Calculated properties

At the r²SCAN+rVV10 with HSE06 band edges level, a β-W(110)/cubic Ge(110) Schottky contact, coincidence cell 2 (remark: this method failed a lab check: a barrier's change between two metals on one substrate) shows a Schottky barrier height for electrons of 0.601 eV and a Schottky barrier height for holes of 0.0697 eV. Experimentally, W on Ge has a Schottky barrier for electrons of 0.48 eV (300 K, n-type; average where reported values spread). According to r2SCAN, InZn$_{2}$Mg$_{2}$NS$_{4}$ (Pca2$_{1}$) has a formation enthalpy of -1.0 eV atom⁻¹. According to PBEsol, Nb$_{2}$MgO$_{4}$ (Pbcm) has a rigidity modulus of 103 GPa and a Young's modulus (Y) of 257 GPa. According to HSE06, B1 ZnS has a computed energy band gap of 0.7 eV. Measurements on ZnS (β (cubic)) find a band gap of 3.6 eV (direct). At the HSE06 + spin-orbit coupling level, InP/In0.625Al0.375P on In0.625Al0.375As(001) shows a conduction band step from InP to In$_{0.625}$Al$_{0.375}$P of 0.494 eV, a valence band step from In$_{0.625}$Al$_{0.375}$P to InP of 0.0380 eV, a computed bandgap of InP of 1.31 eV and a computed bandgap of In$_{0.625}$Al$_{0.375}$P of 1.84 eV. At the r²SCAN+rVV10 level, palmierite-type Sr$_{3}$V$_{2}$O$_{8}$(0001) on palmierite-type Ba$_{3}$V$_{2}$O$_{8}$(0001) shows a separation work of 1.55 J m-2, a shortest interatomic distance across the interface of 2.65 angstrom and an interface dipole of 0.254 eV. At the r²SCAN+rVV10 level, cubic TiC(100) on hexagonal Co(0001) shows a separation work of 3.18 J m-2, a shortest interatomic distance across the interface of 2.08 angstrom and a work function of TiC minus that of Co of -0.523 eV. At the r²SCAN+rVV10 with HSE06 band edges level, the tetragonal BiOBr(001)/zinc-blende ZnTe(100) interface shows a valence band step from ZnTe to BiOBr of -2.77 eV and a conduction band step from ZnTe to BiOBr of -2.01 eV. According to r²SCAN with hybrid band edges, a-Be$_{2}$La$_{2}$O$_{5}$ deposited on 4H-SiC (remark: a learned potential made the glass; this method failed a lab check: barrier for electrons) has a conduction band offset (CBO, Be$_{2}$La$_{2}$O$_{5}$ relative to 4H-SiC) of 0.756 eV. According to r²SCAN+rVV10 with HSE06 band edges, the cubic NaCl(110)/mullite-type Bi$_{2}$Al$_{4}$O$_{9}$(010) interface, coincidence cell 2 has a valence band step from Bi$_{2}$Al$_{4}$O$_{9}$ to NaCl of -1.34 eV and a conduction band step from Bi$_{2}$Al$_{4}$O$_{9}$ to NaCl of 1.48 eV. According to r²SCAN+rVV10, I4/mcm Zr2Si(101) on P63/mmc BN(0001) has a shortest interatomic distance across the interface of 2.82 angstrom and an interface dipole of 0.927 eV. At the r²SCAN+rVV10 level, Fm-3m HfB12(110) on F-43m TiNiSn(110) shows a shortest interatomic distance across the interface of 2.02 angstrom and an interface dipole of 0.397 eV.